DFT results

compound  space group  system  method  remark  E_surf [J/m^2]
NbCoSn  F-43m  (110) surface, 8.3 Å film  DFT (PBEsol)  -  2.34
Mo2AlKO8(10-10) surface  P-3m1  thickness t = 9.7 Å  PET-OMat-S (machine-learned potential)  -  1.80
wurtzite GaN  P63mc  (10-10) surface, 5.6 Å film  MACE-MPA-0 (machine-learned potential)  -  1.38
TiSi(010) surface  Cmmm  thickness t = 8.2 Å  DFT (PBEsol)  -  1.39
Rb2SiF6(110) surface  Fm-3m  thickness t = 12.2 Å  DFT (PBE)  -  0.17
Zn3CdMg2O6(10-10) surface  P31m  thickness t = 9.9 Å  DFT (PBEsol)  -  1.17
B2NP(11-20) surface  R3m  thickness t = 7.3 Å  optB88-vdW  doubtful: it includes the strain energy of another functional's geometry  0.78
TiZrSiGe(010) surface  P21/m  thickness t = 5.6 Å  DFT (PBEsol)  -  1.85
NbP(110) surface  I41md  thickness t = 8.2 Å  DFT (r2SCAN)  doubtful: it includes the strain energy of another functional's geometry  2.26
Ni3Pd(110) surface  Pmmm  thickness t = 8.3 Å  DFT (LDA)  doubtful: it includes the strain energy of another functional's geometry  2.41
TiNiGe2  Pmn21  (100) surface, 7.7 Å film  MACE-MPA-0 (machine-learned potential)  -  1.24
ScInO3(11-20) surface  P3m1  thickness t = 10.1 Å  DFT (r2SCAN)  -  1.61
Zn4SSe2Te(11-20) surface  P3m1  thickness t = 8.2 Å  DFT (PBEsol)  doubtful: it includes the strain energy of another functional's geometry  0.35
SnGe  P63/mmc  (10-10) surface, 10.1 Å film  DFT (LDA)  -  0.48
ordered NiGe0.5Si0.5(100) surface  P21  thickness t = 18.2 Å  RPBE  doubtful: it includes the strain energy of another functional's geometry  0.29
In3GaTe4  I-42m  (100) surface, 4.1 Å film  SevenNet-l3i5 (machine-learned potential)  -  0.10